Simulation summary

1. AuO(110) surface (space group I4₁/a, tetragonal), 7.2 Å thick film: DFT-r2SCAN ionization potential 6.2 eV
2. TiSe₂, (001)-oriented film, around 8 Å in thickness: MGGAC ionization potential 5.9 eV
3. LiAgC₂(112̄0) surface (space group P6̄m2, hexagonal), 3.8 Å thick film: DFT-r2SCAN ionization potential 6.5 eV
4. PbMn2Br6, Te substituting for Br (next to 3 Mn) in a sheet, 1 in 18: DFT-r2SCAN ionization potential 5.8 eV